DFT results

crystal & system & functional & remark & work function Φ [eV] \\
\hline
ReMoSe₄ & 2D form & DFT (PBE) & - & 4.31 \\
MoVS₄ & 2D form, uniaxial strain εyy = +2%, y in-plane and ⊥ shortest lattice vector & r2SCAN meta-GGA & - & 6.14 \\
VSeTe & 2D form, uniaxial strain εyy = +0.75%, y in-plane and ⊥ shortest lattice vector & DFT (PBEsol) & doubtful & 5.29 \\
CoNbS₄ & 2D form & DFT (PBE) & - & 5.24 \\
NbWSe4 & sheet & DFT (PBEsol) & - & 5.40 \\
VTe₂ & 2D form & DFT (PBEsol) & - & 4.62 \\
VWS₂Se₂ & 2D form & DFT (PBE) & - & 5.50 \\
PbGeCTe & 2D form, in-plane εxx = εyy = +1% & DFT (PBEsol) & doubtful & 3.40 \\
ZrSeTe & 2D form, in-plane εxx = εyy = -1.5% & r2SCAN meta-GGA & doubtful & 4.90 \\
Ga2SSeTe & sheet & DFT (PBE) & doubtful & 5.13 \\
SnZrBi₂Br₂ & 2D form & vdW-DF-cx & - & 4.46 \\
HfPtS₂Te₂ & 2D form, uniaxial strain of -0.75% parallel to the shortest primitive vector & DFT (PBE) & - & 4.55 \\
HfTaSe4 & sheet, +2% biaxial strain in its plane & DFT-LDA & - & 5.18 \\
PbSnGeTe₄ & 2D form, in-plane εxx = εyy = +0.8% & PW91 & doubtful & 5.19 \\
FeInO₂Cl₂ & 2D form & DFT (PBEsol) & doubtful & 6.63 \\
La₂CNIBr & 2D form & r²SCAN+D3(BJ) & doubtful & 4.75 \\
SnZrS₂Se₂ & 2D form & WC & - & 6.05 \\
VNbS4 & sheet & DFT-LDA & doubtful & 6.14 \\
AlVSe2Te2 & sheet & DFT (PBEsol) & doubtful & 5.20 \\
NiPS₄ & 2D form & DFT-LDA & - & 5.30 \\
Ta₂PdS₆ & 2D form, in-plane εxx = εyy = +3.2% & DFT (PBE) & - & 5.57 \\
NbSSe & 2D form & DFT (PBE) & doubtful & 5.85 \\
TiBr₃ & 2D form & DFT (PBEsol) & - & 4.87 \\
Nb2S3Te & sheet & RPBE & doubtful & 5.20 \\
CoCrS₂Br₂ & 2D form & DFT (PBEsol) & doubtful & 5.55 \\
WS₂ & 2D form & DFT (PBE) & doubtful & 5.58 \\
C & 2D form, in-plane εxx = εyy = +1.6% & DFT (PBE) & doubtful & 4.39 \\
SnMoS4 & sheet, -1% biaxial strain in its plane & DFT (PBEsol) & - & 5.91 \\
NbMoS₃Se & 2D form, uniaxial strain of +0.75% parallel to the shortest primitive vector & DFT (PBE) & doubtful & 5.98 \\
HfMoS₄ & 2D form & DFT-LDA & - & 6.37 \\
TiVP₂S₆ & 2D form, in-plane εxx = εyy = +1.6% & DFT (PBE) & doubtful & 4.25 \\
TiSnSe₄ & 2D form, in-plane εxx = εyy = +4% & rSCAN & - & 6.26 \\